Simulation summary

compound & symmetry & case & theory & result \\
\hline
titanium(III) nitride & Fm-3m & free-standing (110) slab, 1.2 nm thick,, 8 ML, T = 300 K, I ∥ [1-10], atomic-sphere projection & r2SCAN & G_layer/G_total (ballistic, layer 1 from the top, Ti/N) 17.6 %; G_layer/G_total (ballistic, layer 2 from the top, Ti/N) 10.6 %; G_layer/G_total (ballistic, layer 3 from the top, Ti/N) 9.1 %; G_layer/G_total (ballistic, layer 4 from the top, Ti/N) 12.6 % \\
IrAl & Pm-3m & free-standing 1.48 nm thick (110) film, 7 atomic layers, 300 K, current along [001], by projection on atomic spheres & r2SCAN & G_layer/G_total (ballistic, layer 1 from the top, Al/Ir) 22.0 %; G_layer/G_total (ballistic, layer 2 from the top, Al/Ir) 14.3 %; G_layer/G_total (ballistic, layer 3 from the top, Al/Ir) 9.9 %; G_layer/G_total (ballistic, layer 4 from the top, Al/Ir) 7.7 % \\